Simulation summary

C3H5NS2 (space group P-1) (at 1.5 GPa) was studied in r2SCAN meta-GGA, where its hole effective mass (harmonic mean over directions) equals 1.153 m_0.

AgInGa5 (space group P4/mmm) was studied in r2SCAN meta-GGA, where its atomic volume equals 20 Å³ per atom.

Rh4PdSi2 (space group R-3m) was studied in GGA-PBEsol, where its atomic volume equals 14 Å³ per atom.

In2Al4As5Sb (space group P3m1) (at 8 GPa) was studied in HSE06 hybrid DFT, where its lattice parameter a equals 4.033 angstrom, its unit-cell parameter c equals 19.83 angstrom, its density equals 4.959 g cm⁻³, its avg. NN distance r_NN equals 2.431 angstrom, its shortest Al–neighbor distance in the first coordination shell equals 2.372 angstrom and its largest Al–ligand distance in the first coordination shell equals 2.528 angstrom.